{"compound": "clean Ru(0001) surface", "system": "band of the in-plane vibration of H bonded to three Ru (the lower in wavenumber of 2 such; 3 modes per cell) at the reacting site after the step SiH3* → SiH2* + H* (earlier: SiH4 dissociates at its bond to H), lateral cell size 1.0 nm²", "method": "PBEsol", "remark": "not checked against measurements; other bonds also changed, which the equation doesn't show; the product may have lower forms", "infrared intensity (per cell, field normal to the surface) [km/mol]": 0.0}
{"compound": "Si0.5Ge0.5(100)-(2×1), with one H on each dimer atom", "system": "band of the bend of SiH bonded to two Ge and Si (2 modes per cell) at the reacting site before the step Si-H* + MoO2Cl2 → Si-MoO2Cl* + HCl, 1.2 nm² cell", "method": "r2SCAN+rVV10", "remark": "not checked against measurements; one random arrangement of the alloy", "infrared intensity (per cell, field normal to the surface) [km/mol]": 0.3}
{"compound": "clean Rh(111) surface", "system": "band of the C-H stretch of CH bonded to two C and Rh (the lower in wavenumber of 2 such; one mode per cell) at the reacting site before the step C5H5* + H* → CpH (earlier: CpH dissociates at a bond to H), lateral cell size 1.0 nm²", "method": "r2SCAN+rVV10", "remark": "not checked against measurements", "infrared intensity (per cell, field normal to the surface) [km/mol]": 0.2}
{"compound": "hydroxylated α-cristobalite SiO₂(101) (single silanols, 4.9 OH/nm²)", "system": "band of the bend of OH bonded to Si (mixed with the Si-O stretch of OH bonded to Si; motion of the slab's own bonds; the higher in wavenumber of 2 such; one mode per cell) at the reacting site before the step O-HfCl3* + glycol → O-HfCl2(OCH2CH2OH)* + HCl (earlier: HfCl4 binds at O-H and loses Cl as HCl), lateral cell size 1.6 nm²", "method": "PBEsol", "remark": "not checked against measurements; rough, from few k-points", "infrared intensity (per cell, summed over both in-plane directions) [km/mol]": 130}